DFT results

| Formula | Case | Method | Result |
|---|---|---|---|
| Pd₄Ag₃ | slab model of the (101) surface, thickness ≈ 8 Å, indexed as {771} in the underlying cubic cell, Mg substituted for the outermost Ag | r²SCAN | N(E) within ~0.2 eV of EF 0.702 states/eV per atom |
| Pd₇Cu₅ | slab model of the (100) surface, ~7 Å slab cut parallel to {10-10} of the hexagonal parent structure, with Li occupying the outermost Cu sites | PBEsol | electron work function 4.58 eV |